## gaseous Pt(acac), name: (acetylacetonato)platinum
ωB97M-V//ωB97X-D3(BJ) results
proportion of Pt 6s character in the extra electron's orbital in the optimised anion structure: 78 %
proportion of O 2p character in the extra electron's orbital in the optimised anion structure: 5 %
excess-electron MO fraction outside the free atoms' occupied AO shells (optimized anion): 12 %
root-mean-square orbital radius r_rms of the excess electron (relaxed anion): 2.0 Å

## gaseous PtOF, name: fluorooxoplatinum
ωB97M-V//ωB97X-D3(BJ) results
proportion of Pt 6s character in the extra electron's orbital in the optimised anion structure: 50 %
proportion of Pt 5d character in the extra electron's orbital in the optimised anion structure: 37 %
proportion of O 2p character in the extra electron's orbital in the optimised anion structure: 10 %
root-mean-square orbital radius r_rms of the excess electron (relaxed anion): 1.5 Å

## gaseous Pt(OH)2, name: dihydroxoplatinum
ωB97M-V//ωB97X-D3(BJ) results
proportion of Pt 6s character in the extra electron's orbital in the optimised anion structure: 50 %
proportion of Pt 5d character in the extra electron's orbital in the optimised anion structure: 44 %
proportion of O 2p character in the extra electron's orbital in the optimised anion structure: 5 %
root-mean-square orbital radius r_rms of the excess electron (relaxed anion): 1.5 Å